Computed values

Compound  Case  Functional  Remark  Thermochemical threshold energy at 0 K [eV]
gas-phase dissociative electron attachment e⁻ + AlCl(NMe3) → Al(NMe3) + Cl⁻  -  B2GP-PLYP-D3(BJ)//ωB97X-D3(BJ)  not checked against measurements  1.63
gas-phase dissociative ionization e⁻ + ZnEt2(py) → ZnEt2 + pyridine⁺ + 2 e⁻  py: pyridine  B2GP-PLYP-D3(BJ)//ωB97X-D3(BJ)  not checked against measurements  9.57